Formula & Space group & Case & Method & Remark & Result \\
\hline
YO₃ & Cmcm, #63 & - & BLYP & - & density of states within about 0.2 eV of the Fermi level 0.168 states/eV per atom \\
SrZrSb & I4/mmm, #139 & - & r²SCAN & - & volume 30 Å³ per atom \\
La₂GaAl₂Sn & Ama2, #40 & - & MS-PBEl & doubtful: it includes the strain energy of another functional's geometry & formation energy -0.7 eV per atom \\
double perovskite MgLa₂GeO₆ & - & biaxial ε∥ = -1%, (0001) plane & HSE & - & volume 12 Å³ per atom \\